DFT results

BNbV [I4/mmm]
functional: r2SCAN meta-GGA
states at the Fermi level: 0.44 per eV per atom

YScPd4Ga2 [P-6m2]
functional: r2SCAN meta-GGA
states at the Fermi level: 0.55 per eV per atom

La5Pb3C [P63/mcm]
functional: r2SCAN meta-GGA
states at the Fermi level: 0.74 per eV per atom

B$_4$Nb$_3$Ru$_{10}$Sc$_3$ [Amm2]
functional: r2SCAN meta-GGA
states at the Fermi level: 0.61 per eV per atom

Cu$_2$OTi$_3$ [P4$_1$32]
functional: r2SCAN meta-GGA
states at the Fermi level: 0.67 per eV per atom

Mn4Ga11 [P-1]
functional: r2SCAN meta-GGA
states at the Fermi level: 0.34 per eV per atom

BaGe$_2$Ni$_3$ [P6$_3$/mmc]
functional: r2SCAN meta-GGA
states at the Fermi level: 0.54 per eV per atom

Mg2Ni3Ga2 [R-3m]
functional: r2SCAN meta-GGA
states at the Fermi level: 0.36 per eV per atom

BiHf$_2$Pd$_9$ [P4/mmm]
functional: r2SCAN meta-GGA
states at the Fermi level: 0.28 per eV per atom

BIr$_3$Mg [P-62m]
functional: r2SCAN meta-GGA
states at the Fermi level: 0.55 per eV per atom

FeCo7 [Cmmm]
functional: r2SCAN meta-GGA
states at the Fermi level: 0.56 per eV per atom

AgGa$_2$Sr$_2$ [Amm2]
functional: r2SCAN meta-GGA
states at the Fermi level: 0.47 per eV per atom

Zr5Au4In [P4/mmm]
functional: r2SCAN meta-GGA
states at the Fermi level: 0.87 per eV per atom

Ag$_3$Pt$_2$ [Pm]
functional: r2SCAN meta-GGA
states at the Fermi level: 0.44 per eV per atom

Sc6InSn [P4/mmm]
functional: r2SCAN meta-GGA
states at the Fermi level: 0.70 per eV per atom

Ag$_5$LaY$_4$ [P4/mmm]
functional: r2SCAN meta-GGA
states at the Fermi level: 0.62 per eV per atom

Al$_3$Cu$_2$Ru [P4/mmm]
functional: r2SCAN meta-GGA
states at the Fermi level: 0.17 per eV per atom

Mg4NiPd3 [R-3m]
functional: r2SCAN meta-GGA
states at the Fermi level: 0.48 per eV per atom

Ba5Ag4Zn [P4/mmm]
functional: r2SCAN meta-GGA
states at the Fermi level: 0.91 per eV per atom

Al$_2$Pt$_7$Sr$_3$ [R-3m]
functional: r2SCAN meta-GGA
states at the Fermi level: 0.39 per eV per atom

B$_2$RuW$_2$ [Pnnm]
functional: r2SCAN meta-GGA
states at the Fermi level: 0.58 per eV per atom

AlHf$_2$Zr$_3$ [Pmc2$_1$]
functional: r2SCAN meta-GGA
states at the Fermi level: 0.99 per eV per atom

CaNi2Ga [R-3m]
functional: r2SCAN meta-GGA
states at the Fermi level: 0.63 per eV per atom

CaIn$_2$La$_2$Ni$_4$ [C2/m]
functional: r2SCAN meta-GGA
states at the Fermi level: 0.69 per eV per atom

Pd$_5$Si$_3$Sr [Cmcm]
functional: r2SCAN meta-GGA
states at the Fermi level: 0.36 per eV per atom

V7Rh6 [R-3m]
functional: r2SCAN meta-GGA
states at the Fermi level: 0.78 per eV per atom

IrS$_2$ [P-1]
functional: r²SCAN+rVV10
states at the Fermi level: 0.023 per eV per atom

Au$_2$PtY$_3$ [P4/mmm]
functional: r2SCAN meta-GGA
states at the Fermi level: 0.63 per eV per atom

AlCrRuV [F-43m]
functional: r2SCAN meta-GGA
states at the Fermi level: 0.54 per eV per atom

AuBrI [P-1]
functional: r²SCAN+rVV10
states at the Fermi level: 0.50 per eV per atom

ordered BaMg$_{0.5}$Zn$_{0.5}$ [P4/mmm]
functional: r2SCAN meta-GGA
states at the Fermi level: 0.74 per eV per atom

MgGeP [P-3m1]
functional: r2SCAN meta-GGA
states at the Fermi level: 0.056 per eV per atom